We ran r2SCAN on wurtzite GaN with Zr on 12.5% of the cation sites and compensating vacancies on 4.17% of the cation sites (stress-free, one quasi-random Ga40Zr6N48 cell) (remark: not checked against measurements) and found that its unit-cell dimension a is 3.249 Å and its c lattice parameter is 5.176 Å.
When (Ca, Ge) co-doped layered hexagonal GaN with 16.7% Ca and 16.7% Ge on the cation sites, layers held flat (stress-free, one quasi-random Ga32Ca8Ge8N48 cell) is calculated with PBEsol (remark: not checked against measurements), the unit-cell dimension a is 3.433 Å and the c lattice parameter is 4.619 Å.